{"compound": "an O vacancy with added N near the interface of orthorhombic HfO2(100) on amorphous SiO2", "system": "0.3 Å into the orthorhombic HfO2 from interface 1", "method": "HISS", "remark": "one site in one model; a metastable level in HSE06; the defect moves or rebonds away from this site; includes a wider rearrangement of the stack; the same calculation in HSE06 missed its lab check", "position of the +5/+4 level above the valence-band top of orthorhombic HfO₂ [eV]": 2.73, "position of the +4/+3 level above the valence-band top of orthorhombic HfO₂ [eV]": 2.68, "position of the +3/+2 level above the valence-band top of orthorhombic HfO₂ [eV]": 2.81}